DFT results

Crystal, Symmetry, Functional, Density of states within about 0.4 eV of the Fermi level [states/eV per atom], Highest zone-centre vibration of the computed cell [cm⁻¹]
SnZnSSe, Pmc21, rVV10, 0.055, 301.3